- B1 O6 Sb1 Te1 (space group P-1, triclinic): the static χ⁽²⁾, static, by perturbation theory largest static nonlinear optical coefficient d for parallel polarisations 0.00 pm/V, powder-averaged static SHG coefficient 0.00 pm/V
- B1 N2 O6 P3 (space group P1, triclinic): r²SCAN, static, by perturbation theory largest static nonlinear optical coefficient d for parallel polarisations 1.86 pm/V, powder-averaged static SHG coefficient 1.24 pm/V
- ordered Cs2Te1.5Se0.5S (space group P1, triclinic): r²SCAN, static, by perturbation theory largest static nonlinear optical coefficient d for parallel polarisations 390.87 pm/V, powder-averaged static SHG coefficient 188.23 pm/V
- As1 P1 S6 Si1 (space group Cc, monoclinic): r²SCAN, static, by perturbation theory largest static nonlinear optical coefficient d for parallel polarisations 30.60 pm/V, powder-averaged static SHG coefficient 16.32 pm/V
- As1 Hg1 Na1 S4 (space group I-4, tetragonal): r²SCAN, static, by perturbation theory largest static nonlinear optical coefficient d for parallel polarisations 55.80 pm/V, powder-averaged static SHG coefficient 40.84 pm/V
- defect chalcopyrite HgGa2S4 (space group I-4): r²SCAN, static, by perturbation theory largest static nonlinear optical coefficient d for parallel polarisations 28.84 pm/V, powder-averaged static SHG coefficient 21.11 pm/V